{"formula": "Mg4Fe8S7O32SeF8", "sg": "P1", "xc": "r2SCAN+U", "largest atomic magnetic moment [μ_B]": 3.50, "spontaneous magnetization [T]": 0.00, "energy advantage of parallel spin alignment over the best alternative arrangement [meV per magnetic atom]": -6}
{"formula": "RuCrSr2O8", "sg": "I-4m2", "xc": "r2SCAN", "largest atomic magnetic moment [μ_B]": 0.79, "spontaneous magnetization [T]": 0.00, "energy advantage of parallel spin alignment over the best alternative arrangement [meV per magnetic atom]": -5}
{"formula": "Pb2Ru2Ti3", "sg": "I4/mmm", "xc": "r2SCAN", "remark": "the magnetic order is undecided", "largest atomic magnetic moment [μ_B]": 0.47, "spontaneous magnetization [T]": 0.12, "Fermi-level spin polarization magnitude [%]": 6, "energy advantage of parallel spin alignment over the best alternative arrangement [meV per magnetic atom]": 1}
{"formula": "MoFe3B4", "sg": "Pm", "xc": "r2SCAN", "largest atomic magnetic moment [μ_B]": 2.53, "spontaneous magnetization [T]": 1.15, "Fermi-level spin polarization magnitude [%]": 31, "energy advantage of parallel spin alignment over the best alternative arrangement [meV per magnetic atom]": 10}
{"formula": "Na2CuS2O8", "sg": "C2/m", "xc": "r2SCAN+U+rVV10", "largest atomic magnetic moment [μ_B]": 0.71, "spontaneous magnetization [T]": 0.00, "energy advantage of parallel spin alignment over the best alternative arrangement [meV per magnetic atom]": -12}
{"formula": "Ti2IrIn", "sg": "I4/mmm", "xc": "r2SCAN", "remark": "the magnetic order is undecided", "largest atomic magnetic moment [μ_B]": 0.52, "spontaneous magnetization [T]": 0.00, "Fermi-level spin polarization magnitude [%]": 0.00, "energy advantage of parallel spin alignment over the best alternative arrangement [meV per magnetic atom]": -3}
{"formula": "Zn9Ir15Co8", "sg": "P3m1", "xc": "r2SCAN", "largest atomic magnetic moment [μ_B]": 2.17, "spontaneous magnetization [T]": 0.57, "Fermi-level spin polarization magnitude [%]": 31, "energy advantage of parallel spin alignment over the best alternative arrangement [meV per magnetic atom]": 5}
{"formula": "RbNaBa5Sc4Sn4", "sg": "I4mm", "xc": "r2SCAN+rVV10", "remark": "the magnetic order is undecided", "largest atomic magnetic moment [μ_B]": 0.45, "spontaneous magnetization [T]": 0.00, "Fermi-level spin polarization magnitude [%]": 0.00, "energy advantage of parallel spin alignment over the best alternative arrangement [meV per magnetic atom]": -1}